DFT results

Calculations on W₂Al [I4/mmm, #139] with PBEsol yield an elastic constant C13 of 161.2 GPa, an elastic constant C33 of 330.6 GPa, an elastic constant C44 of 100.8 GPa, a Poisson's ratio (Hill average) of 0.301, a longitudinal speed of sound in a polycrystal of 5.068 km/s and a transverse speed of sound in a polycrystal of 2.704 km/s.
With HSE06+D3(BJ), we obtain for Ti₂Sn₃S₁₀ [P3̄m1, #164] an elastic constant C13 of 14.23 GPa, an elastic constant C33 of 46.74 GPa, an elastic constant C44 of 14.57 GPa and a Poisson's ratio (Hill average) of 0.228.
With HISS, we obtain for Mg₂BiSbO₆ [R3̄, #148] an elastic constant C13 of 99.75 GPa, an elastic constant C33 of 287.0 GPa, an elastic constant C44 of 85.53 GPa, a Poisson's ratio (Hill average) of 0.271, a longitudinal speed of sound in a polycrystal of 6.711 km/s and a transverse speed of sound in a polycrystal of 3.760 km/s.
Calculations on BaMgPdCd [R3m, #160] with HSE06 yield an elastic constant C13 of 16.59 GPa, an elastic constant C33 of 48.02 GPa, an elastic constant C44 of 9.70 GPa, a Poisson's ratio (Hill average) of 0.322, a longitudinal speed of sound in a polycrystal of 3.073 km/s and a transverse speed of sound in a polycrystal of 1.574 km/s.
Calculations on Rb₂KNbO₄ [I4̄2m, #121] with PBEsol yield an elastic constant C13 of 27.91 GPa, an elastic constant C33 of 51.01 GPa, an elastic constant C44 of 9.36 GPa, a Poisson's ratio (Hill average) of 0.370, a longitudinal speed of sound in a polycrystal of 3.649 km/s and a transverse speed of sound in a polycrystal of 1.660 km/s.
Calculations on Ti3Ag4 [I4/mmm] with PBEsol yield an elastic constant C13 of 109.3 GPa, an elastic constant C33 of 183.6 GPa, an elastic constant C44 of 84.28 GPa, a largest spin moment on one atom of 0.485 μB and a Poisson's ratio (Hill average) of 0.328.
With PBEsol, we obtain for ordered ZnGa₁.₅Al₀.₅O₄ [R3̄m, #166] an elastic constant C13 of 110.7 GPa, an elastic constant C33 of 337.5 GPa, an elastic constant C44 of 76.95 GPa, a Poisson's ratio (Hill average) of 0.302, a longitudinal speed of sound in a polycrystal of 7.268 km/s and a transverse speed of sound in a polycrystal of 3.871 km/s.
With PBEsol, we obtain for BeZnSi₂As₄ [I4̄, #82] an elastic constant C13 of 54.98 GPa, an elastic constant C33 of 127.3 GPa, an elastic constant C44 of 64.39 GPa, a Poisson's ratio (Hill average) of 0.234, a longitudinal speed of sound in a polycrystal of 5.723 km/s and a transverse speed of sound in a polycrystal of 3.374 km/s.
With LDA, we obtain for Rb₂SBr₄ [I4/mmm, #139] an elastic constant C13 of 9.75 GPa, an elastic constant C33 of 24.46 GPa, an elastic constant C44 of 10.02 GPa, a Poisson's ratio (Hill average) of 0.253, a longitudinal speed of sound in a polycrystal of 2.708 km/s and a transverse speed of sound in a polycrystal of 1.558 km/s.
With HSE06, we obtain for HfNbInAl [P4mm, #99] an elastic constant C13 of 78.63 GPa, an elastic constant C33 of 204.6 GPa, an elastic constant C44 of 93.18 GPa, a Poisson's ratio (Hill average) of 0.270, a longitudinal speed of sound in a polycrystal of 4.909 km/s and a transverse speed of sound in a polycrystal of 2.755 km/s.
Calculations on Rh3Cu2In [P4/mmm] with PBEsol yield an elastic constant C13 of 177.3 GPa, an elastic constant C33 of 266.0 GPa, an elastic constant C44 of 114.3 GPa, a largest spin moment on one atom of 0.603 μB, a Drude plasma energy (mean over directions) of 4.918 eV and a Drude plasma energy (in the basal plane) of 5.022 eV.
Calculations on Na₃ClBr₂ [P3̄m1, #164] with PBEsol yield an elastic constant C13 of 16.43 GPa, an elastic constant C33 of 36.35 GPa, an elastic constant C44 of 16.41 GPa, a Poisson's ratio (Hill average) of 0.261, a longitudinal speed of sound in a polycrystal of 3.705 km/s and a transverse speed of sound in a polycrystal of 2.107 km/s.
With PBEsol, we obtain for CdPtNiZn [I4̄m2, #119] an elastic constant C13 of 151.5 GPa, an elastic constant C33 of 207.7 GPa, an elastic constant C44 of 67.67 GPa, a Drude plasma energy (mean over directions) of 6.411 eV, a Drude plasma energy (in the basal plane) of 5.653 eV and a Drude plasma energy (along c) of 7.706 eV.
With PBEsol, we obtain for Ti₂NiPd [P4mm, #99] an elastic constant C13 of 133.4 GPa, an elastic constant C33 of 230.3 GPa, an elastic constant C44 of 81.09 GPa and a Poisson's ratio (Hill average) of 0.357.
Calculations on Cu2ZnCl4 [P-42m] with AM05 yield an elastic constant C13 of 22.62 GPa, an elastic constant C33 of 32.89 GPa, an elastic constant C44 of 17.34 GPa, a Poisson's ratio (Hill average) of 0.321, a longitudinal speed of sound in a polycrystal of 3.296 km/s and a transverse speed of sound in a polycrystal of 1.692 km/s.
With r2SCAN, we obtain for CaLaS₂ [P4/mmm, #123] an elastic constant C13 of 23.55 GPa, an elastic constant C33 of 169.4 GPa, an elastic constant C44 of 30.83 GPa, a Poisson's ratio (Hill average) of 0.253, a longitudinal speed of sound in a polycrystal of 5.636 km/s and a transverse speed of sound in a polycrystal of 3.242 km/s.
With rev-vdW-DF2, we obtain for VPd₂Au [P4/mmm, #123] an elastic constant C13 of 148.9 GPa, an elastic constant C33 of 241.7 GPa, an elastic constant C44 of 70.45 GPa, a Poisson's ratio (Hill average) of 0.355, a longitudinal speed of sound in a polycrystal of 4.571 km/s and a transverse speed of sound in a polycrystal of 2.169 km/s.
Calculations on CsLiCdTe2 [I-4m2] with PBEsol yield an elastic constant C13 of 12.45 GPa, an elastic constant C33 of 29.97 GPa, an elastic constant C44 of 11.60 GPa, a Poisson's ratio (Hill average) of 0.247, a longitudinal speed of sound in a polycrystal of 2.682 km/s and a transverse speed of sound in a polycrystal of 1.554 km/s.
With PBEsol, we obtain for NbNi₂In [P4/mmm, #123] an elastic constant C13 of 113.6 GPa, an elastic constant C33 of 227.3 GPa, an elastic constant C44 of 45.26 GPa, a Drude plasma energy (mean over directions) of 4.296 eV, a Drude plasma energy (in the basal plane) of 3.981 eV and a Drude plasma energy (along c) of 4.866 eV.
With rVV10, we obtain for VSTe [R3̄m, #166] an elastic constant C13 of 12.16 GPa, an elastic constant C33 of 45.03 GPa, an elastic constant C44 of 10.45 GPa, a largest spin moment on one atom of 1.129 μB and a Poisson's ratio (Hill average) of 0.285.
Calculations on CrCoSe₂ [P3̄1m, #162] with PBEsol (remark: doubtful) yield an elastic constant C13 of 74.14 GPa, an elastic constant C33 of 143.9 GPa, an elastic constant C44 of 46.14 GPa, a largest spin moment on one atom of 2.996 μB, a Poisson's ratio (Hill average) of 0.329 and a longitudinal speed of sound in a polycrystal of 4.555 km/s.
Calculations on Sr₂CuAg [P4/mmm, #123] with HSE06 yield an elastic constant C13 of 15.05 GPa, an elastic constant C33 of 44.49 GPa, an elastic constant C44 of 12.86 GPa, a Poisson's ratio (Hill average) of 0.264, a longitudinal speed of sound in a polycrystal of 3.015 km/s and a transverse speed of sound in a polycrystal of 1.707 km/s.
Calculations on Mg2TiCd [P4/mmm] with HSE06 (remark: not the ground state) yield an elastic constant C13 of 35.92 GPa, an elastic constant C33 of 87.36 GPa, an elastic constant C44 of 47.30 GPa, a largest spin moment on one atom of 1.704 μB and a Poisson's ratio (Hill average) of 0.222.
Calculations on BaPdCuGa [R3m, #160] with rev-vdW-DF2 yield an elastic constant C13 of 26.80 GPa, an elastic constant C33 of 79.70 GPa, an elastic constant C44 of 11.57 GPa, a Poisson's ratio (Hill average) of 0.332, a longitudinal speed of sound in a polycrystal of 3.493 km/s and a transverse speed of sound in a polycrystal of 1.752 km/s.
Calculations on TlInCl3 [R3] with PBEsol yield an elastic constant C13 of 15.93 GPa, an elastic constant C33 of 15.95 GPa, an elastic constant C44 of 8.30 GPa, a Poisson's ratio (Hill average) of 0.386, a longitudinal speed of sound in a polycrystal of 2.292 km/s and a transverse speed of sound in a polycrystal of 0.987 km/s.
With PBEsol, we obtain for BaAuZn₂ [R3m, #160] an elastic constant C13 of 23.43 GPa, an elastic constant C33 of 68.47 GPa, an elastic constant C44 of 7.70 GPa, a Drude plasma energy (mean over directions) of 5.021 eV, a Drude plasma energy (in the basal plane) of 5.695 eV and a Drude plasma energy (along c) of 3.281 eV.
With r2SCAN, we obtain for MgHfGa₂ [P4/mmm, #123] an elastic constant C13 of 63.03 GPa, an elastic constant C33 of 192.1 GPa, an elastic constant C44 of 61.87 GPa, a Poisson's ratio (Hill average) of 0.234, a longitudinal speed of sound in a polycrystal of 4.706 km/s and a transverse speed of sound in a polycrystal of 2.774 km/s.
With HSE12s, we obtain for MgGa₂SnN₄ [I4̄2m, #121] an elastic constant C13 of 140.6 GPa, an elastic constant C33 of 251.2 GPa, an elastic constant C44 of 132.9 GPa, a Poisson's ratio (Hill average) of 0.278, a longitudinal speed of sound in a polycrystal of 7.200 km/s and a transverse speed of sound in a polycrystal of 3.992 km/s.
Calculations on CrRh [P4/mmm, #123] with HSE12 yield an elastic constant C13 of 180.3 GPa, an elastic constant C33 of 528.4 GPa, an elastic constant C44 of 191.2 GPa, a Poisson's ratio (Hill average) of 0.252, a longitudinal speed of sound in a polycrystal of 7.208 km/s and a transverse speed of sound in a polycrystal of 4.149 km/s.
Calculations on CsVCl6 [R-3] with LDA yield an elastic constant C13 of 10.75 GPa, an elastic constant C33 of 46.73 GPa, an elastic constant C44 of 6.68 GPa, a Poisson's ratio (Hill average) of 0.323, a longitudinal speed of sound in a polycrystal of 3.217 km/s and a transverse speed of sound in a polycrystal of 1.644 km/s.
Calculations on Ga₂AlNP₂ [I4̄m2, #119] with PBEsol yield an elastic constant C13 of 79.04 GPa, an elastic constant C33 of 154.6 GPa, an elastic constant C44 of 68.13 GPa, a Poisson's ratio (Hill average) of 0.273, a Vickers hardness (empirical estimate) of 8.497 GPa and a longitudinal speed of sound in a polycrystal of 6.748 km/s.
Calculations on IrCuZnSn [I4̄m2, #119] with HSE06 yield an elastic constant C13 of 130.1 GPa, an elastic constant C33 of 255.1 GPa, an elastic constant C44 of 77.35 GPa, a Poisson's ratio (Hill average) of 0.323, a longitudinal speed of sound in a polycrystal of 4.525 km/s and a transverse speed of sound in a polycrystal of 2.313 km/s.